PBEsol predicts that triclinic Pb₃Te₂Br₂ (P1̄) (remark: doubtful) has a reciprocal of the direction-averaged inverse hole effective mass of 0.440 m₀.